According to the study of doping limits (r2SCAN, against HSE06's band edges), Cu2SiSe3 in Cc has a Fermi-level limit for hole doping, measured upward from the top of the valence band of -0.57 eV and an EC − EF at the n-type doping limit of 0.72 eV.
According to HSE06, YRhMoO₆ in No. 163 has a theoretical band gap Eg of 2.47 eV.